Simulation summary

## Au-for-W substitution in amorphous Ta40W35Si25, average over sites
RPBE on r2SCAN geometries results
remark: not checked against measurements; a learned potential made the glass; only 1 site gave a value; sites were chosen for an easy hop of the host's atom
E_bind to an adjacent W vacancy (> 0 for attraction): 0.25 eV
vacancy exchange barrier with a neighboring W vacancy: 2.02 eV
ΔQ relative to W self-diffusion (ΔE_m − E_b, vacancy mechanism, E_b > 0 for attraction): -0.82 eV